Zr3TaSe8, selenium-site phosphorus (site 4 of 4) in a sheet, 4.17% P doping
functional: r2SCAN
average DOS within approximately ±0.4 eV of the Fermi level: 0.295 states/eV per atom

W3B [No. 63], neutral hydrogen interstitial, 24 atoms per supercell
functional: LDA
average DOS within approximately ±0.4 eV of the Fermi level: 0.503 states/eV per atom